First-principles data

We ran HSE on B substituting for Pt (site 1 of 3) in PtS [P42/m] (1 in 16) (remark: doubtful: it includes the strain energy of another functional's geometry) and found that its energy of substitution is 3.41 eV.

We ran r²SCAN on the F_C defect (6-fold site) in rhombohedral Al6C3N2 [R-3m] (1-in-12 replacement) and found that its cell length a is 3.283 Å, its lattice constant c is 40.29 Å and its volume change per atom is 1.361 %.